DFT results

DFT (PBE) predicts that Al2AsSb (P-4m2) (remark: doubtful) has an ε(0) of 13.